{"compound": "LaRh4Zn8", "space_group": "I4/mmm", "method": "r²SCAN", "reflectance at a wavelength of 450 nm [%]": 50, "reflectance at a wavelength of 550 nm [%]": 49, "reflectance at a wavelength of 633 nm [%]": 53, "reflectance at a wavelength of 650 nm [%]": 55}
{"compound": "Sr3MoO6", "space_group": "P1", "method": "r2SCAN+SOC", "r²SCAN energy gap with spin-orbit interaction [eV]": 2.64}